Simulation summary

compound	space group	system	method	remark	result
HfWSi2C4 (11-20) surface	P3m1	thickness t = 4.8 Å	DFT-PBEsol	-	electron work function 4.08 eV
In5Al3As8	Cm	neutral In vacancy (site 4 of 5), 32-atom cell, from the pure elements	DFT (r2SCAN)	doubtful: it includes the strain energy of another functional's geometry	E_f 3.92 eV
BaSn2Ge2	I4/mmm	-	DFT-PBEsol	-	calculated band gap E_g 0.00 eV
MgCuIn4	I4/mcm	Cu-site Ag (AgCu), 1 out of 4	hybrid DFT (HSE06)	doubtful: it includes the strain energy of another functional's geometry	ΔE_sub -0.12 eV